Computed values

| Crystal | Symmetry | Case | Method | Remark | Result |
|---|---|---|---|---|---|
| the gas-phase abstraction SiHCl3 + SiH3 → SiHCl2 + SiH3Cl | - | - | PW6B95-D3(BJ)//ωB97X-D3(BJ) | - | reaction enthalpy at 298 K 1.9 kJ/mol |
| CH3Cl adsorbed on Ru(0001) | - | - | optB88-vdW//rev-vdW-DF2 | the same calculation in rev-vdW-DF2 missed its lab check | adsorption energy (negative if bound) -0.68 eV; formation energy (against CH4(g), HCl(g) and H2(g)) 0.15 eV |
| amorphous In-Ga-Zn oxide (In:Ga:Zn = 1:3:2) | - | O atom (bonded to 3 Ga; to 1 In and 2 Ga without the defect; 3.34 Å from the defect) at an O vacancy (charge 0; the missing O was bonded to 3 In and 1 Ga; nearest metals Ga at 1.7 Å, In at 2.2 Å, In at 2.5 Å, In at 2.6 Å and Zn at 3.1 Å) | r2SCAN | not checked against measurements; a learned potential made the glass; with the core hole its sign may differ | initial-state O 1s binding-energy shift (relative to its element's mean in the defect-free film) -0.11 eV; initial-state O 1s binding-energy shift (relative to the same atom without the defect) -0.11 eV |
| HfNI2 adsorbed on the Hf/N-terminated HfN(100) surface | - | - | rev-vdW-DF2 | the program warned about an electronic state | shortest bond from adsorbate Hf to surface N 2.15 Å; shortest bond from adsorbate Hf to surface Hf 3.00 Å; shortest bond from adsorbate I to surface Hf 3.06 Å; shortest bond from adsorbate N to surface Hf 2.01 Å; Hf-I bond length within the adsorbate 2.85 Å; Hf-N bond length within the adsorbate 1.86 Å |
| free pair of neutral iron and bromine atoms | - | lowest electronic state found, spin-unrestricted | scalar-relativistic LDA | unlike r2SCAN's | net number of unpaired spins (0.4 Å apart) 1 |
| the first transition state in the aqueous cleavage of the Si-O bond of Si(OH)F2-OSiH3 (a cluster model of SiO2) by HF | - | 3 further explicit waters, etchant at 1 mol/L, associative path; at this point: Si-F forms and 2 H transfers | B3LYP-D4/C-PCM | - | Si-O distance (bond to the leaving group) 1.609 Å; magnitude of the imaginary frequency 226 cm-1; Si-F distance (forming bond) 2.280 Å; angle between the forming bond and the bond to the leaving group 82 degrees |
| W2C | P-31m | Cu on C's site, the lowest of the inequivalent sites | optB86b-vdW on r2SCAN geometries | not checked against measurements | solution energy (against bulk Cu and diamond) 3.46 eV |
| Gd-doped wurtzite AlN with Gd on 41.7% of cation sites | - | stress-free, one quasi-random Al28Gd20N48 cell, single domain | r2SCAN | not checked against measurements | elastic constant C11 211 GPa; elastic constant C12 110 GPa; elastic constant C13 115 GPa; elastic constant C33 209 GPa; elastic constant C44 60 GPa |
| hexagonal boron nitride | - | substitutional gadolinium impurity at the boron site (Gd_B) | DD-RSH-CAM | a charge may not be stable; 4f levels left out | transition level above valence band (+2/+1) 0.15 eV; transition level below conduction band (+2/+1) 6.58 eV |
| wurtzite CdSe | P63mc | W on Cd's site, with the pure elements as reservoirs | HSE06 | a hybrid suits this metal reservoir poorly; not checked against measurements | formation energy with Fermi level in mid gap 2.95 eV; most stable charge with Fermi level in mid gap 2 e; formation energy with Fermi level at valence band top (charge +2) 1.36 eV; formation energy with Fermi level at valence band top (charge +1) 2.66 eV |
| dissociation of adsorbed SiF2I2 into adsorbed SiF2I and an adsorbed I atom on Si-terminated IrSi(011) (axes b < a < c) | - | - | RPBE//rev-vdW-DF2 | the reactant is unbound in this method, so this means little | activation barrier from the adsorbed reactant 0.19 eV |
| freestanding (001)-oriented tetragonal ZrO2 (P42/nmc) thin film with a thickness of 6 cation layers | - | indexed on a 3.6 × 3.6 × 5.2 Å cell, at +3% biaxial strain, bare, held to its symmetry | r2SCAN+rVV10 | not checked against measurements; keeps its phase only while its symmetry is held | surface energy (mean of both faces, relative to the equally strained crystal) 1.62 J/m2; energy relative to the bulk monoclinic (P21/c) phase without strain 629.2 meV per cation; energy above the lowest structure found for this film 71 meV per cation; magnitude of the difference between its faces' vacuum levels 0.00 eV |
| Al substituting for Ti in a stack of amorphous Ta2O5 sandwiched between TiN(001) electrodes, with 5.2 nm⁻² of excess O | - | in the electrode's outer plane at interface 1, at a site bonded to 5 N + 1 O, 8.6×10¹³ per cm² | LAK | one site in one model | Bader charge of the Al atom 2.55 e |
| gallium mononitride (GaN) | - | substitutional cobalt impurity at the gallium site (Co_Ga), charge -1, spin 3/2, about C3v symmetry, nucleus: Ga with 4 N at 1.91 to 1.96 Å, 3.18 Å from the atom with the most spin, mean of 6 alike | r2SCAN on HSE06 geometries | - | quadrupole coupling eQVzz/h of ⁶⁹Ga -12.5 MHz; net spin on the atom (in its Voronoi cell) 0.005 electrons |
| AbC AbC-stacked parallel PtSe2-on-SnS2 heterobilayer | - | sites lettered from the bottom, anions in capitals, strained to a common lattice | rev-vdW-DF2 | not checked against measurements | electrostatic potential step (vacuum above minus below) 10.2 mV; interlayer shear mode of rigid layers 21.4 cm-1; interlayer breathing mode of rigid layers 26.8 cm-1 |
| the reaction CH3N(CH)CH2* → CH3N(CH)CH* + H* on Al/Ir-terminated IrAl(110) | - | - | harmonic transition-state theory on r2SCAN+rVV10//rev-vdW-DF2 | the same calculation in rev-vdW-DF2 missed its lab check on barriers | log10 of the forward rate constant in s⁻¹ (200 °C) 4.4; log10 of the forward rate constant in s⁻¹ (300 °C) 5.9; log10 of the forward rate constant in s⁻¹ (400 °C) 6.9; log10 of the backward rate constant in s⁻¹ (300 °C, per site at unit coverages) 1.0 |
| Cl-terminated α-cristobalite SiO2(101) (4.9 Cl/nm²) | - | reaction Mo(CO)6 → Mo(CO)5* + CO, 1.63 nm² cell | optB88-vdW//r2SCAN+rVV10 | not checked against measurements | reaction energy (from the separated reactants to the adsorbed products) 0.65 eV; reaction energy (from the separated reactants to the separated products) 0.87 eV; desorption energy of the gaseous product 0.22 eV |
| clean Si(001)-(2×1) | - | reaction AsH3(g) → AsH2* + H* (dissociative adsorption; AsH2 goes to the Si atom and H to the Sn atom) at the two atoms of one dimer (bare Si and bare Sn), 2.36 nm² cell | transition-state theory on r2SCAN+rVV10 | this method missed its lab check on barriers; a lower path may exist | log10 of the rate constant of crossing the barrier in s⁻¹ (from the adsorbed state, 800 °C) 8.7; log10 of the rate constant of crossing the barrier in s⁻¹ (from the adsorbed state, 1000 °C) 9.4 |
| gas-phase ion-pair formation e⁻ + Y(vinyl)Cl2 → YCl2⁺ + C2H3⁻ + e⁻ | - | - | PBE0-D3(BJ)//ωB97X-D3(BJ) | not checked against measurements | thermochemical threshold energy at 0 K 9.45 eV |
| a free-standing (011) film of 8 cation layers cut from monoclinic (P21/c) HfO2 | - | with 1 NH3 taken up on each face per 37 Å² cell | one-shot HSE06 on r2SCAN+rVV10 orbitals and geometries | not checked against measurements; sensitive to the arrangement of H; the k-mesh can miss a band edge | ionisation energy (mean of both faces) 6.75 eV; electron affinity (mean of both faces) 1.02 eV; calculated band gap (counting any surface states) 5.73 eV |
| amorphous In-Ga oxide (In:Ga = 1:2) | - | O atom (bonded to 3 Ga; 2.55 Å from the defect) at an O vacancy (charge +2; the missing O was bonded to 2 In and 2 Ga; nearest metals In at 2.1 Å, Ga at 2.4 Å, Ga at 2.5 Å, In at 2.5 Å and Ga at 3.6 Å) | LAK on r2SCAN geometries | such values missed their lab check; a learned potential made the glass | quadrupole coupling C_Q of ¹⁷O 3.78 MHz |
| clean Cu(111) single-crystal surface | - | ordered monolayer of the thiol C11H24OS (R-SH → RS* + ½ H2, R = 11-hydroxyundecyl), 3.64 molecules per nm², 1 per cell | r2SCAN+rVV10 on rev-vdW-DF2 geometries | this kind of calculation missed its lab check; without the metal adatoms that real thiolates bind; such changes were mostly too negative | change in work function on coating -1.23 eV |
| dissociation of adsorbed Ta(CH2)(CH3) into adsorbed Ta(CH3) and CH2 on the Al-terminated Al3Ta(110) surface | - | - | harmonic transition-state theory on rev-vdW-DF2 | this method missed its lab check on barriers; the saddle has no imaginary mode on a rigid slab | log10 of the forward rate constant in s⁻¹ (200 °C) 1.4; log10 of the forward rate constant in s⁻¹ (300 °C) 3.5; log10 of the forward rate constant in s⁻¹ (400 °C) 4.9; log10 of the backward rate constant in s⁻¹ (300 °C, per site at unit coverages) 10.4 |
| titanium(III) nitride (TiN) | - | substitutional fluorine impurity at the nitrogen site (F_N) | r2SCAN | not checked against measurements | isotropic principal value of the elastic dipole (positive if it expands the crystal) 8.1 eV |